Simulation summary

## Hf adatom on a free-standing h-BN monolayer with a 21.8° 5-7 grain boundary with N-N bonds
rev-vdW-DF2 on r2SCAN+rVV10 geometries results
remark: the same calculation in r2SCAN+rVV10 missed its lab check
E_b at the lowest-energy site, relative to the free atom (positive = bound): 4.69 eV
energy change from an adatom on the pristine sheet to the most stable site: -3.92 eV

## ruthenium metal (P6₃/mmc, #194), F-O complex (off-center substitutional F at the Ru site, interstitial O), supercell: 96 sites, separation: 3.32 Å, shared host neighbors: none, Ru neighbors: 3 for F, 4 for O
r²SCAN results
remark: not checked against measurements; may include binding to the vacancy beside F; the interaction reaches far, so further shells and periodic images may matter
binding energy of the complex (positive if association is favoured): 0.132 eV

## nickel monosilicide (Pnma, #62), arsenic–carbon pair, where arsenic replaces silicon and carbon is displaced from the center of a vacant nickel site,, MnP-type structure, 96-site supercell
RPBE on rescaled r2SCAN geometries results
remark: not checked against measurements; may include binding to the vacancy beside C; the interaction reaches far, so further shells and periodic images may matter
E_bind for the most energetically favourable geometry found (positive if bound): 0.237 eV

## one Sr atom on free-standing monolayer 1T-SnS2 with one S vacancy in the upper face
HSE06+rVV10 on r2SCAN+rVV10 geometries results
remark: the same calculation in r2SCAN+rVV10 missed its lab check; a lower state that displaces an atom of the sheet isn't counted
E_b at the lowest-energy site, relative to the free atom (positive = bound): 4.56 eV
energy change from an adatom on the pristine sheet to the most stable site: -0.81 eV

## single Sr atom on Se-deficient freestanding monolayer 1T-PtSe₂, with a closest pair of Se atoms removed from the top and bottom surfaces
rev-vdW-DF2 on r2SCAN+rVV10 geometries results
remark: the same calculation in r2SCAN+rVV10 missed its lab check
E_b at the lowest-energy site, relative to the free atom (positive = bound): 4.43 eV
energy at the penetration transition state, referenced to the free atom: -2.82 eV
energy change from an adatom on the pristine sheet to the most stable site: -2.19 eV
energy change from an adatom on the pristine sheet to the transition state for crossing the sheet: -0.59 eV

## molybdenum (Im3̄m, #229), F-N complex (off-center substitutional F at the Mo site, interstitial N), supercell: 108 sites, separation: 2.51 Å, shared host neighbors: none, Mo neighbors: 5 for F, 5 for N
r²SCAN results
remark: not checked against measurements; may include binding to the vacancy beside F; the interaction reaches far, so further shells and periodic images may matter
binding energy of the complex (positive if association is favoured): 1.903 eV

## one Ca atom on free-standing monolayer 1H-MoS2 with three empty S columns about one ring
RPBE on r2SCAN+rVV10 geometries results
remark: the same calculation in r2SCAN+rVV10 missed its lab check; a lower state that displaces an atom of the sheet isn't counted
E_b at the lowest-energy site, relative to the free atom (positive = bound): 3.93 eV
energy change from an adatom on the pristine sheet to the most stable site: -3.18 eV

## free-standing h-BN monolayer with one B vacancy and one Ta adatom, at 4% biaxial tensile strain
HSE06+rVV10 on r2SCAN+rVV10 geometries results
remark: the same calculation in r2SCAN+rVV10 missed its lab check
E_b at the lowest-energy site, relative to the free atom (positive = bound): 12.34 eV
energy at the penetration transition state, referenced to the free atom: -12.18 eV
energy change from an adatom on the pristine sheet to the most stable site: -11.31 eV
energy change from an adatom on the pristine sheet to the transition state for crossing the sheet: -11.15 eV

## cobalt (Fm3̄m, #225), Ti–Ti solute pair (both atoms on Co lattice sites), 108-site supercell, r = 2.70 Å, lattice-site spacing 2.48 Å, 4 shared neighbours of the host, ↑↑ moments
RPBE on rescaled r2SCAN geometries results
remark: the same calculation in r2SCAN missed its lab check on indium's pairs in Cu and Ag
binding energy of the complex (positive if association is favoured): -0.245 eV

## one Ga atom on a free-standing trigonal-prismatic (1H) WSe₂ monolayer missing two adjacent Se atoms from its upper face
HSE06+rVV10 on r2SCAN+rVV10 geometries results
remark: the same calculation in r2SCAN+rVV10 missed its lab check
E_b at the lowest-energy site, relative to the free atom (positive = bound): 2.70 eV
energy at the penetration transition state, referenced to the free atom: 1.01 eV
energy change from an adatom on the pristine sheet to the most stable site: -1.77 eV
energy change from an adatom on the pristine sheet to the transition state for crossing the sheet: 1.94 eV

## one Ca atom on suspended single-layer 1H-MoSe₂ with two adjacent Se2 double vacancies, each an empty column
RPBE on r2SCAN+rVV10 geometries results
remark: the same calculation in r2SCAN+rVV10 missed its lab check
E_b at the lowest-energy site, relative to the free atom (positive = bound): 3.58 eV
energy at the penetration transition state, referenced to the free atom: -2.22 eV
energy change from an adatom on the pristine sheet to the most stable site: -3.14 eV
energy change from an adatom on the pristine sheet to the transition state for crossing the sheet: -1.78 eV

## Cu (Fm-3m), Co-F pair (Co on Cu's site and F on Cu's site), 108-site supercell
RPBE on rescaled r2SCAN geometries results
remark: the same calculation in r2SCAN missed its lab check on indium's pairs in Cu and Ag
E_bind for the most energetically favourable geometry found (positive if bound): 0.017 eV